When a (110) slab of zirconium disilicide (thickness ~7 Å, Ta replacing the outermost Zr atoms) is calculated with PBEsol, the density of states within about 0.2 eV of the Fermi level is 0.575 states/eV per atom. We ran HSE06@PBE on the (111) surface of vacancy-ordered double perovskite rubidium hexabromostannate(IV) (film 6.1 angstroms in thickness) and found that its computed smallest direct gap is 2.847 eV. When Au substituting for Ag in Ag (Fm-3m) (1 in 27) is calculated with r²SCAN, the substitution energy is -0.2 eV. We ran PBE on a (101) slab of BaZn2As2 (ca. 8 Å thick, in the ordered crystal's own setting, outermost As sites occupied by P) and found that its ionization energy is 4.4 eV. We ran PBE on ordered Ta0.5Nb0.5Ga3 (010) (#12) (film 9.6 angstroms in thickness) and found that its mean distance to the nearest neighbour is 2.676 Å, its distance between the film's outermost nuclei is 7.931 Å and its shortest distance between two atoms is 2.606 Å. We ran PET-OMat-S (machine-learned potential) on chromium disulfide (110) (#122) (film 5.4 angstroms in thickness) (remark: doubtful: the cells may differ in a second way, such as a distortion that only some of them made, so their differences needn't come from the stated change) and found that its surface energy is -0.1 J/m2. When a neutral Mg-site vacancy (V_Mg) in magnesium telluride (#181) (24-atom supercell, Mg-rich conditions) is calculated with LDA (remark: doubtful), the formation energy is 3.5 eV. When the (001) surface of PtSn4 (Ccce) (9.6 Å film) is calculated with r2SCAN+SOC (remark: doubtful: it includes the strain energy of another functional's geometry), the surface energy is 0.7 J/m2.